Computed values

With rev-vdW-DF2, we obtain for HCOO adsorbate on Ir(111) predosed with 1.9 hfac per square nanometre (1.61 nm² cell, hfac: hexafluoroacetylacetonate) a shortest O–Ir bond length between adsorbate and surface of 2.08 Å, an adsorbate O–C bond length of 1.27 Å and an adsorbate C–H bond length of 1.10 Å.